First-principles data

Q: What does r2SCAN give for Ba2Ag4Zn3Sn (P-4m2)?
A: The mean Bader charge (Ba) is 1.28 e, the mean Bader charge (Ag) is -0.58 e, the mean Bader charge (Zn) is -0.01 e and the mean Bader charge (Sn) is -0.19 e.

Task: estimate the r²SCAN+rVV10 result for C6H8N2O6 (P-1).
Answer: mean Bader charge (C) 0.98 e, mean Bader charge (H) 0.52 e, mean Bader charge (O) -1.25 e and mean Bader charge (N) -1.28 e